According to r2SCANh, Lu2MgHfO6 [P21/c] has a mean atomic volume of 11.3 Å³/atom.
According to DFT (r2SCAN), BaPbLa2Ni2Ru2O12 [R-3, no. 148] (remark: the magnetic order is undecided) has a magnetization M of 0.15 μB/atom.
At the the RPA on formation and cohesion (on r2SCAN's orbitals) level, 1T-ZrS2 (remark: from hcp Zr) shows a RPA energy of formation ΔEf of -1.73 eV/atom. Measurements on it find a formation enthalpy of -135.3 kcal/mol (298 K).
According to DFT (r2SCAN), BaMo2O6 [Pnma] has a mean atomic volume of 13.1 Å³/atom.
At the DFT (r2SCAN) level, Ba2NiAs2 [Immm, no. 71] shows a magnetization M of 0.00 μB/atom.
According to r2SCAN+DMFT at 600 K, orthorhombic perovskite SrRuO3 has a smaller of the magnetic-ion shares of the valence and conduction band edge states in DMFT, taken as 0 when no gap exists or a wide band sets it of 0.00 %.
According to DFT (r2SCAN), TiGe5 [P21/m, no. 11] has a mean atomic volume of 20.3 Å³/atom.
According to r2SCAN+rVV10, Sb2SiS5 [I4mm] has a mean atomic volume of 25.3 Å³/atom.
At the r2SCAN+rVV10 level, MgGe2Se5 [I-42d, no. 122] shows a mean atomic volume of 27.0 Å³/atom.
According to DFT (r2SCAN), Ba3SrTi2Tc2O12 [Pn-3m, no. 224] has a maximum on-site magnetic moment of 1.56 μ_B, a magnetic polarization J of 0.00 T and an energy of the lowest non-ferromagnetic order relative to the ferromagnetic state of -110 meV per magnetic atom.
At the DFT (r2SCAN) level, MoNi3As3 [Pbam] shows a mean atomic volume of 14.3 Å³/atom.
At the r2SCAN+rVV10 level, In2SiTe5 [P42/m, no. 84] shows a magnetization M of 0.00 μB/atom.